First-principles data

Ga2SSeTe (space group Cm), (010) surface, 9.7 Å film | SevenNet-0+D3(BJ) (machine-learned potential) | specific surface energy: 0.44 J m-2
Al2Sc2La (space group P4/mbm, no. 127), (100) surface plane, d_slab = 8.5 Å | DFT-PBEsol | specific surface energy: 1.45 J m-2
Ni2PtCo (space group I4/mmm, no. 139), (100) surface plane, d_slab = 7.2 Å | DFT-HSE06 (remark: doubtful: it includes the strain energy of another functional's geometry) | specific surface energy: 1.62 J m-2
RuTa2N3 (space group P-62m, no. 189), (10-10) surface plane, d_slab = 13.3 Å | DFT-HSE06 (remark: doubtful: it includes the strain energy of another functional's geometry) | specific surface energy: 3.28 J m-2
ordered Rb0.5Li0.5Cl (space group Cmcm, no. 63), (100) surface plane, d_slab = 8.2 Å | DFT-HSE06 | specific surface energy: 0.19 J m-2
In3AuCo (space group P3m1, no. 156), (11-20) surface plane, d_slab = 6.7 Å | DFT-HSE06 (remark: doubtful: it includes the strain energy of another functional's geometry) | specific surface energy: 0.89 J m-2
Zr2Ni4GaSb (space group P-3m1), (10-10) surface, 10.7 Å film | DFT-r2SCAN | specific surface energy: 2.30 J m-2
PdLaMgSi2 (space group I-4m2, no. 119), (100) surface plane, d_slab = 6.3 Å | DFT-HSE06 (remark: doubtful: it includes the strain energy of another functional's geometry) | specific surface energy: 1.51 J m-2
Sn2Al3CoY3 (space group P-62m, no. 189), (10-10) surface plane, d_slab = 12.4 Å | rMS-RPBEl (remark: doubtful: it includes the strain energy of another functional's geometry) | specific surface energy: 1.02 J m-2
ScNi2Ga (space group Fm-3m), (110) surface, 8.4 Å film | PET-OMat-S (machine-learned potential) | specific surface energy: 1.26 J m-2
Ta6Ni7 (space group R-3m), (10-11) surface, 12.3 Å film | MACE-MPA-0 (machine-learned potential) | specific surface energy: 2.74 J m-2
Pt3Ir (space group Pm-3m, no. 221), (311) surface plane, d_slab = 11.7 Å | DFT-PBEsol | specific surface energy: 2.37 J m-2
Pt2NiSi4 (space group R-3m), (11-20) surface, 5.7 Å film | DFT-r2SCAN | specific surface energy: 1.42 J m-2
Ag3PTe4 (space group Pmn21, no. 31), (100) surface plane, d_slab = 13.0 Å | DFT-PBEsol | specific surface energy: 0.26 J m-2
AmCl3 (space group P63/m, no. 176), (0001) surface plane, d_slab = 8.2 Å | PBEsol+SOC | specific surface energy: 0.32 J m-2
rhombohedral Ni3Se2 (space group R32, no. 155), (10-10) surface plane, d_slab = 6.9 Å | DFT (LDA) (remark: doubtful: it includes the strain energy of another functional's geometry) | specific surface energy: 1.18 J m-2
Cu2Ni7La3 (space group C2/m, no. 12), (100) surface plane, d_slab = 4.1 Å | DFT (LDA) (remark: doubtful: it includes the strain energy of another functional's geometry) | specific surface energy: 1.59 J m-2
ZrTaCSn (space group P-3m1, no. 164), (11-20) surface plane, d_slab = 8.2 Å | vdW-DF-C09 (remark: doubtful: it includes the strain energy of another functional's geometry) | specific surface energy: 2.41 J m-2
NiPd2 (space group I4/mmm, no. 139), (001) surface plane, d_slab = 16.3 Å | DFT-r2SCAN (remark: doubtful: it includes the strain energy of another functional's geometry) | specific surface energy: 1.59 J m-2
AgSrTeF (space group P4/nmm, no. 129), (100) surface plane, d_slab = 10.7 Å | DFT-r2SCAN | specific surface energy: 0.59 J m-2
Ga5PAs4 (space group I-4m2), (100) surface, 7.9 Å film | WC (remark: doubtful: it includes the strain energy of another functional's geometry) | specific surface energy: 0.71 J m-2
PtRu (space group P4/mmm, no. 123), (110) surface plane, d_slab = 5.7 Å | PET-OMat-S (machine-learned potential) | specific surface energy: 2.44 J m-2
Al4Pt2Co (space group R-3m, no. 166), (0001) surface plane, d_slab = 20.3 Å | PET-MAD-S 1.6 (machine-learned potential) | specific surface energy: 1.53 J m-2
Fe3Ge2 (space group R-3m, no. 166), (10-11) surface plane, d_slab = 4.2 Å | DFT-r2SCAN (remark: doubtful) | specific surface energy: 1.32 J m-2